Computed values

Q: What does HSE06 give for an oxygen divacancy (VO–VO) in quartz-type GeO2 (most favourable atomic arrangement for each defect charge) (remark: the supercell may bias an open shell's anisotropy; its two charges lie on unlike sites or axes; not checked against measurements)?
A: The Fermi level above EV at which the stable charge state changes between 0 and -1, for a hydrostatic volume change of -1.5% is 5.220 eV, the Fermi level above EV at which the stable charge state changes between 0 and -1, for a hydrostatic volume change of +1.5% is 5.126 eV, the CTL (0/-1) referenced to the valence band edge, -2% in-plane biaxial strain on (001) is 5.242 eV, the CTL (0/-1) referenced to the valence band edge, +2% in-plane biaxial strain on (001) is 5.068 eV, the CTL (0/-1) from the valence band edge at -1% strain, [100] uniaxial loading, most favourable orientation is 5.201 eV and the CTL (0/-1) from the valence band edge at +1% strain, [100] uniaxial loading, most favourable orientation is 5.170 eV.

Q: What does r2SCAN give for H interstitial in amorphous In-Ga-Zn-O (In:Ga:Zn = 4:2:3) (remark: a learned potential made the glass; not checked against measurements; some of its traps are shallow in r2SCAN, and may ionise in a larger cell)?
A: The standard deviation over sites of the energy difference ΔE (hydroxyl adjacent to two trapped electrons minus hydride) at charge -1 is 0.35 eV.

Q: What does scalar-relativistic r²SCAN give for a neutral F atom interacting with a neutral Si atom in vacuum (lowest state found, repulsive part of V(R), classical collision of moving Si with stationary F, lab-frame projectile energy) (remark: not checked against measurements)?
A: The −(1/N)(dE/dx)_n at E = 248 eV is 248 eV Å², the −(1/N)(dE/dx)_n at E = 743 eV is 418 eV Å², the −(1/N)(dE/dx)_n at E = 2478 eV is 570 eV Å² and the −(1/N)(dE/dx)_n at E = 7435 eV is 683 eV Å².

Q: What does r2SCAN give for diffusion of the Al vacancy in bulk CsCl-type NiAl (remark: not checked against measurements)?
A: The migration energy is 1.99 eV.

Task: estimate the CCSD(T)//ωB97X-D3(BJ) result for the gas-phase ligand exchange Si(CH3)3(N(CH3)2) + Zn(C2H5)2 → Si(CH2CH3)(CH3)3 + Zn(N(CH3)2)(C2H5) (remark: not checked against measurements).
Answer: ΔH of reaction at 298 K 17.4 kJ/mol

Task: estimate the transition-state theory on r²SCAN+rVV10 result for the reaction H(g) + H* → H2(g) (abstraction by a radical) at a surface C atom at a step's edge on H-saturated 4H-SiC(0001) with single-bilayer steps (2.62 nm² surface cell) (remark: this method missed its lab check on barriers).
Answer: log₁₀ of the rate of crossing the barrier from the gas, per free site, in s⁻¹, at p = 1 Torr and T = 1100 °C 5.2, log₁₀ of the rate of crossing the barrier from the gas, per free site, in s⁻¹, at p = 1 Torr and T = 1350 °C 5.3 and log₁₀ of the rate of crossing the barrier from the gas, per free site, in s⁻¹, at p = 1 Torr and T = 1600 °C 5.3

Q: What does r²SCAN-D4//ωB97X-D3(BJ) give for the gas-phase dissociation TiCpF → TiCp + F (remark: not checked against measurements; a ground state's spin is unsure)?
A: The D_0 is 6.79 eV.

Q: What does HSE06 on r²SCAN geometries give for an O atom (bonded to 3 In and 1 Zn; 3.79 Å from the defect) at interstitial H (charge -1; as a hydroxyl; nearest metals In at 2.6 Å, Ga at 2.7 Å, In at 2.8 Å, In at 2.9 Å and In at 2.9 Å) in a-In–Ga–Zn–O with cation ratio In:Ga:Zn = 2:2:1 (remark: such values missed their lab check; a learned potential made the glass; the structure isn't a minimum in HSE06; metals trap two of the electrons, and in HSE06 such forms are almost never as stable as charge +1; includes a lasting rearrangement of the glass)?
A: The C_Q(¹⁷O) is 2.40 MHz.

Q: What does scalar-relativistic r²SCAN give for a neutral Li atom interacting with a neutral Nb atom in vacuum (for the lowest-energy unrestricted determinant found)?
A: The excess of α over β electrons at an interatomic distance of 0.35 Å is 2, the excess of α over β electrons at an interatomic distance of 0.4 Å is 2, the excess of α over β electrons at an interatomic distance of 0.45 Å is 2, the excess of α over β electrons at an interatomic distance of 0.5 Å is 2, the excess of α over β electrons at an interatomic distance of 0.6 Å is 0.00 and the excess of α over β electrons at an interatomic distance of 0.7 Å is 0.00.

Q: What does LDA on r²SCAN+rVV10 geometries give for a shorted capacitor of wurtzite AlN (0001) between W(111) electrodes (8 cation planes thick, bcc W strained to fit the film, abrupt single-domain model) (remark: the same calculation in r2SCAN+rVV10 missed its lab check; includes any change in the interface's bonding)?
A: The switching-induced shift of the electron injection barrier (P away from minus toward the electrode) is 0.21 eV.

Task: estimate the harmonic transition-state theory on rev-vdW-DF2 result for the surface dissociation step H2(ad) → 2 H(ad) on molybdenum(321) with a pre-existing oxygen coverage of 10.8 atoms per nm² (surface cell area 1.11 nm²) (remark: this method missed its lab check on clean surfaces' barriers; may be too fast, as any rise to the separated fragments isn't counted).
Answer: log10 of the reverse rate coefficient in s⁻¹ per surface site at 300 °C, for unit coverages of the reacting species 2.6

Task: estimate the transition-state theory on rev-vdW-DF2//r²SCAN+rVV10 result for the reaction O-SiCl3* + H2O → O-SiCl2(OH)* + HCl (co-reactant's ligand exchange; following O-H* + SiCl4 → O-SiCl3* + HCl; the grafted Si is bonded to one O of the surface) on amorphous SiO2 with 4.1 OH per nm² (1.45 nm² cell) (remark: r2SCAN+rVV10 missed its lab check on barriers; a higher saddle may lie on the way; one patch of a glass that a learned potential made).
Answer: common logarithm of the rate constant in s⁻¹ for the adsorbed reactant to cross the barrier at 300 °C 4.1 and common logarithm of the rate constant in s⁻¹ for the adsorbed reactant to cross the barrier at 400 °C 5.0

Q: What does LDA give for lithium-doped ZrO2, monoclinic P21/c polymorph, 6.25% cation-site substitution, 4.69% of O sites vacant as compensation (fully relaxed, single Zr30Li2O61 SQS)?
A: The direction-averaged clamped-strain static permittivity is 18.4, the minimum principal value of the static relative permittivity tensor at fixed strain is 16.0, the intermediate principal value of the clamped static dielectric tensor is 19.1 and the ε_max^S (static, largest principal value) is 20.1.

Task: estimate the r²SCAN+rVV10 result for the AlCl3 adsorption complex on fully NH-terminated TiN(111), the NH sitting in the following N layer positions (adsorbed as the whole molecule, 1.08 per square nanometre) (remark: not checked against measurements; an idealized termination; a bond of the surface opens).
Answer: adsorption energy referenced to half a gas-phase Al2Cl6 molecule -1.65 eV

Task: estimate the CCSD(T)//PBE0-D3(BJ) result for the gas-phase reaction AsMe2(OEt) → AsMe2 + OEt (remark: not checked against measurements).
Answer: DH_298 (bond dissociation enthalpy) 304.5 kJ/mol

Task: estimate the r²SCAN+rVV10 result for the reaction [C2H3O2]* + Mo(CO)6 → [C2H3O2]Mo(CO)5* + CO at a full inhibitor layer of acetic acid (bound by AcOH + NH2* → C2H3O2* + NH3; 4.3 per nm²) on amorphous Si3N4 with surface densities of 4.3 NH2 and 4.3 NH per nm² (1.16 nm² supercell) (remark: one patch of a glass that a learned potential made; the slab has a lower form).
Answer: reacting Mo···O separation at the transition state 2.65 Å and reacting Mo···C separation at the transition state 2.80 Å